{"compound": "Sr3CaHf4O12", "space_group": "Pm", "system": "S substituting for O (site 2 of 8), 1 in 24", "method": "r²SCAN", "calculated maximum bandgap in the neighbourhood of the Fermi energy [eV]": 4.345, "calculated energy separation between the highest filled and lowest empty states [eV]": 4.345}
{"compound": "W2Mo3Se10", "system": "Te substituting for Se (site 2 of 5) in a sheet, 1 in 20", "method": "HISS", "calculated maximum bandgap in the neighbourhood of the Fermi energy [eV]": 1.980, "calculated energy separation between the highest filled and lowest empty states [eV]": 1.980}